monoclinic C6H8CdI2N4(001) surface in C2/c, no. 15, top layer H, then CH by r²SCAN+rVV10 => surface energy σ 0.13 J/m²
hexagonal Ga3Pd2Y(0001) surface in P6/mmm, no. 191, top layer a half layer of Ga, then YPd2 by DFT (r2SCAN) => surface energy σ 1.67 J/m²
PdSiS3 in C2/m, (20-1) surface, ending in S over Pd by r²SCAN+rVV10 => surface energy σ 0.17 J/m²
monoclinic Zr3Hf2ScN6(10-1) surface in C2/m, no. 12, top layer Zr3Hf2ScN6, then Zr3Hf2ScN6 by DFT (r2SCAN) => surface energy σ 1.61 J/m²
orthorhombic Pd2Nb(001) surface in Immm, no. 71, top layer Pd, then Nb by DFT (r2SCAN) => surface energy σ 2.13 J/m²
orthorhombic GaPdYb(101) surface in Pnma, no. 62, top layer YbPd, then Yb by DFT (r2SCAN) => surface energy σ 1.01 J/m²
tetragonal Bi2Mg2Ba(101) surface in I4/mmm, no. 139, top layer Bi, then Mg by r²SCAN+rVV10 => surface energy σ 0.65 J/m²
monoclinic GdSr2SbO6(10-1) surface in P21/c, no. 14, top layer O, then O and O by DFT (r2SCAN) => surface energy σ 1.28 J/m²
monoclinic InNiBa(100) surface in C2/m, no. 12, top layer In, then Ba by DFT (r2SCAN) => surface energy σ 0.45 J/m²
orthorhombic Sc3Si5(010) surface in Fdd2, no. 43, top layer a half layer of ScSi, then Si by DFT (r2SCAN) => surface energy σ 1.24 J/m²
tetragonal AuTi(100) surface in P4/mmm, no. 123, top layer a half layer of Au, then Ti by DFT (r2SCAN) => surface energy σ 1.76 J/m²
Ba3PtS2 in Immm, (103) surface, ending in Ba3PtS2 over Ba3PtS2 by r²SCAN+rVV10 => surface energy σ 0.48 J/m²